{"formula": "SiO₂/Si₀.₅Ge₀.₅(001) interface with the Si₀.₅Ge₀.₅ strained to Si", "case": "Si dangling bond (backed by two Si and one Ge, a centre of the Pb family) with added F near the interface, distance from interface 1 into the Si₀.₅Ge₀.₅: 0.9 Å", "xc": "r2SCAN", "remark": "one site in one model; the site was built around H, so may be tight; a lower structure may be missing; not checked against measurements", "fluorine binding energy relative to the interstitial 8.4 Å inside Si₀.₅Ge₀.₅, with the Fermi level at the valence band maximum of Si₀.₅Ge₀.₅ (positive if bound) [eV]": 2.87, "ΔE_b (positive if bound) with respect to F_i 8.4 Å deep in the Si₀.₅Ge₀.₅, E_F at midgap(Si₀.₅Ge₀.₅) [eV]": 2.82, "F binding energy, interstitial reference 8.4 Å into the Si₀.₅Ge₀.₅ (positive = bound), n-type limit with E_F at the Si₀.₅Ge₀.₅ CBM [eV]": 2.40}